First-principles data

DFT-PBEsol run on fcc nickel, vanadium on a lattice site finished: site-projected magnetic moment at the solute, μ_solute = -0.5 Bohr magnetons, change in total magnetic moment due to the defect = -4.7 Bohr magnetons
DFT-r2SCAN run on non-crystalline In–Ga–Zn oxide with [In]:[Ga]:[Zn] = 5:1:3, In atom (bonded to 6 O; 3.90 Å from the defect) at interstitial H (charge +1; as a hydroxyl; nearest metals Zn at 2.4 Å, In at 2.7 Å, Ga at 2.8 Å, In at 2.8 Å and Zn at 3.0 Å) (remark: not checked against measurements; a learned potential made the glass; without the cell's charged background, about 0.2 eV higher per unit of positive charge; with the core hole its sign may differ) finished: initial-state contribution to the In 1s binding energy shift from the average over In atoms in the defect-free film = 0.21 eV, initial-state chemical shift of the In 1s XPS binding energy from the same atom's defect-free value = 0.01 eV
binary-encounter-Bethe (BEB) theory on Hartree-Fock orbitals with an ωB97M-V threshold run on gaseous PtOF, name: fluorooxoplatinum (remark: not checked against measurements; its ionization threshold is unsure; Hartree-Fock's electronic state may differ from DFT's; a ground state's spin is unsure) finished: electron-impact ionization rate constant (Maxwellian EEDF, T_e = 2 eV) = 6.6e-17 m³/s, electron-impact ionization rate constant (Maxwellian EEDF, T_e = 3 eV) = 7.4e-16 m³/s, electron-impact ionization rate constant (Maxwellian EEDF, T_e = 5 eV) = 6.2e-15 m³/s, electron-impact ionization rate constant (Maxwellian EEDF, T_e = 10 eV) = 3.9e-14 m³/s
r²SCAN-D4//ωB97X-D3(BJ) run on gas-phase ion-pair formation e⁻ + SiCl3(dmp) → SiCl3⁻ + dmp⁺ (rearranged) + e⁻, dmp: 3-dimethylaminopropyl (remark: not checked against measurements) finished: 0 K thermochemical threshold energy = 6.01 eV
ωB97M-V/SMD//B3LYP-D4 run on first intermediate in the aqueous cleavage of the B-O bond of BF2-OSi(OH)3 (a cluster model of borosilicate glass) by F⁻, 3 further explicit waters, etchant at 1 mol/L, associative path; at this point: adduct finished: B-O Wiberg bond order (bond to the leaving group) = 0.82, intrinsic atomic orbital partial charge on the central boron atom = 1.03 e, IAO partial charge of the leaving oxygen atom = -0.92 e
rev-vdW-DF2 run on SiCl3CH3 adspecies on the Si termination of NbSi2(10-12) finished: ΔZPVE on adsorption = 0.01 eV, net Bader charge of the adsorbate = -0.04 e, ΔΦ_ads at an area of 1.53 nm² per adsorbate = 0.01 eV, largest harmonic frequency of the adsorbed species = 3036 cm⁻¹
r²SCAN+rVV10 with HSE06 band edges run on As2Se3 in C2/m, N on Se's site, on the 4i site with 3 As neighbours at a mean 2.59 Å (remark: this method missed its lab check) finished: highest thermodynamically stable charge state = 0.00 e, lowest stable charge state = -1 e
DD-r²SCAN run on sinoite (disilicon dinitride oxide), missing N atom, overall spin moment 1 μB when the defect charge is 0, 0 μB when it is -1 (remark: the same atoms are lower as another defect; such values missed their lab check) finished: Franck–Condon relaxation energy in charge state 0 after a vertical transition from charge state -1 = 1.32 eV, electron–phonon coupling strength (Huang–Rhys factor) in charge state 0, from the geometry of charge state -1 = 27, effective harmonic phonon energy of the q = 0 potential energy curve in the 0/-1 configuration coordinate diagram = 43 meV, Franck–Condon relaxation energy in charge state -1 after a vertical transition from charge state 0 = 1.41 eV, electron–phonon coupling strength (Huang–Rhys factor) in charge state -1, from the geometry of charge state 0 = 25, effective harmonic phonon energy of the q = -1 potential energy curve in the 0/-1 configuration coordinate diagram = 51 meV
DFT-r2SCAN run on amorphous Ga-Zn oxide (Ga:Zn = 1:5), Zn atom (neighbours O at 1.83, 1.93 and 2.02 Å; nearest metal Zn at 2.80 Å; 3.68 Å from the defect) at an O vacancy holding one H (charge 0; as H on metal; the missing O was bonded to 4 Zn; nearest metals Zn at 1.7 Å, Zn at 2.1 Å, Zn at 2.2 Å, Zn at 2.7 Å and Ga at 3.2 Å) (remark: not checked against measurements; a learned potential made the glass; it may ionize in a larger cell; the isotropic part lacks core polarization; this form is never the stable one in HSE06) finished: ⁶⁷Zn isotropic hf coupling = 32.5 MHz, principal value of A(⁶⁷Zn) with the smallest magnitude = 32.0 MHz, principal ⁶⁷Zn hyperfine coupling constant of intermediate magnitude = 32.0 MHz, largest-magnitude ⁶⁷Zn A-tensor principal component = 33.5 MHz
scalar-relativistic PBE0 run on free pair of neutral boron and gallium atoms, pair energy minus the sum of the isolated-atom energies, lowest state found (remark: not checked against measurements) finished: interaction energy ΔE_int at 0.8 Å = 67.45 eV, interaction energy ΔE_int at 0.9 Å = 43.31 eV, interaction energy ΔE_int at 1 Å = 28.34 eV, interaction energy ΔE_int at 1.1 Å = 18.53 eV, interaction energy ΔE_int at 1.2 Å = 11.67 eV, interaction energy ΔE_int at 1.3 Å = 6.845 eV
B2GP-PLYP-D3(BJ)//ωB97X-D3(BJ) run on gas-phase dissociative electron attachment e⁻ + GeMe3(SiCl3) → GeMe2(SiCl3) + CH3⁻ (remark: not checked against measurements) finished: 0 K thermochemical threshold energy = 3.35 eV
r²SCAN+rVV10 run on acetic acid adsorbed on Si(111), with one H on each top Si atom, molecular adsorption, coverage 0.87 nm⁻² (remark: at best metastable, as a reacted form is lower in r2SCAN+rVV10) finished: net Bader charge of the adsorbate = -0.03 e, adsorption-induced vacuum level shift = -0.18 eV
ωB97X-D3(BJ) run on gaseous CuCl(N2)⁻, doublet, anion of: chloro(dinitrogen)copper finished: distance between the copper and chlorine atoms = 2.150 Å, Cu(center)–N(ligand) distance = 1.894 Å, Cl–Cu–N interatomic angle = 174 degrees
HSE06 on r²SCAN geometries run on indium gallium oxide (amorphous, 1 In per 1 Ga), H atom (neighbours Ga at 1.60 Å (which has 3 O), In at 1.92 Å (5 O); nearest O at 2.37 and 2.51 Å) at interstitial H (charge -1; as H on metal; nearest metals Ga at 1.6 Å, In at 1.9 Å, Ga at 2.7 Å, In at 2.9 Å and Ga at 3.0 Å) (remark: such values missed their lab check, which had only other elements; a learned potential made the glass; usually not the lowest form at this charge) finished: nuclear quadrupole coupling constant C_Q of ²H = 0.104 MHz, quadrupole asymmetry parameter η = 0.02
DFT-HSE06 run on 3C-carborundum, Ag atom occupying a Si lattice site finished: zero-phonon line for hole capture in charge state -1 = 1.58 eV, E_rel (h⁺ capture at q = -1) = 0.27 eV, ⟨ħω⟩ (h⁺ capture, initial q = -1) = 84 meV, lower bound on the Huang–Rhys factor S for hole capture in charge state -1 = 3.2, crossing-point barrier for nonradiative multiphonon hole capture by the center in charge state -1 = 1.64 eV, free-to-bound emission peak (radiative hole capture, initial q = -1) = 1.32 eV
HSE06 ΔSCF on r²SCAN+rVV10 geometries run on α-cristobalite SiO2(101) with 4.9 Q³ silanols/nm², O atom (in C2H6GaO; bonded to H and Ga; accepting an H bond from O) of the adsorbed product of the step O-GaEt2* + H2O → O-GaEt(OH)* + C2H6 (earlier: GaEt3 binds at O-H and loses Et as C2H6), at a coverage of 0.61/nm² (remark: not checked against measurements; the product may have lower forms) finished: O 1s core-level shift with respect to O bound to 2 H atoms in gaseous H2O = -2.29 eV